compound	space group	method	remark	energy relative to the P63/m phase [meV/atom]
willemite-II Si3N4	I-43d	LDA	doubtful: it includes the strain energy of another functional's geometry	79.19